## orthorhombic NbRh₂ [Cmcm, orthorhombic], constrained to the WRh₂ lattice
r2SCAN meta-GGA results
remark: without LO-TO splitting
highest zone-center phonon frequency: 235 cm-1

## monoclinic I₆Mg₂Mn [C2/m, monoclinic], constrained to the Mg₂CaI₆ lattice
r2SCAN+rVV10 results
mean distance to the nearest neighbour: 2.947 Å
mean distance from the Mn site to its 6 nearest neighbours: 2.940 Å

## rhombohedral Ba₂CN₂O [R3̄m, rhombohedral]
r2SCAN meta-GGA results
volume: 20.4 Å³/atom

## rhombohedral CsRhTe₂ [R3̄m, rhombohedral]
PET-MAD-S 1.6 (machine-learned potential) results
remark: without LO-TO splitting
highest zone-center phonon frequency: 194 cm-1

## tetragonal Cu₂Ge₄VZr [P4mm, tetragonal]
PBEsol+DMFT results
largest lasting moment of a d shell in the paramagnet: 0.227 μB
largest instantaneous moment of a d shell: 1.917 μB
mass enhancement of the quasiparticles: 1.180

## cubic ordered MgZn₀.₂₅Cd₀.₇₅Al [P4̄3m, cubic]
MS-PBEl results
density of states within about 0.4 eV of the Fermi level: 0.358 states/eV per atom

## trigonal Hf₂SeTe₅Zr [P3m1, trigonal], at 4 GPa
HSE06+D3(BJ) results
volume: 25.0 Å³/atom

## Nb2Ni [Fmmm]
DFT (PBEsol) results
bulk modulus: 199 GPa

## tetragonal CuH₂Zr₂ [I4/mmm, tetragonal]
DFT (PBEsol) results
formation energy: -0.42 eV/atom

## tetragonal CdHfSc₄ [P4/mmm, tetragonal]
DFT-LDA results
density of states within about 0.2 eV of the Fermi level: 1.523 states/eV per atom

## orthorhombic Ge₆LaPt₂Sr [Amm2, orthorhombic]
HISS results
volume: 20.1 Å³/atom

## tetragonal As₄BeGe₂Mg [I4̄, tetragonal], constrained to the MgBeGe₂P₄ lattice
DFT (PBEsol) results
lowest optical phonon at the zone centre (negative if imaginary): 41.57 cm⁻¹

## Ra4S3O [C2/m]
r2SCAN meta-GGA results
volume: 32.1 Å³/atom

## trigonal N₃RuZr₂ [P3̄m1, trigonal]
HSE06 hybrid DFT results
density of states within about 0.2 eV of the Fermi level: 0.291 states/eV per atom

## tetragonal Ag₄LaMg₂ [I4/mmm, tetragonal]
r2SCAN+rVV10 results
remark: doubtful
density of states within about 0.2 eV of the Fermi level: 0.529 states/eV per atom

## orthorhombic CdS₂Sn [Pmc2₁, orthorhombic], constrained to the PbSnS₂ lattice
HISS+SOC results
calculated band gap: 0.00 eV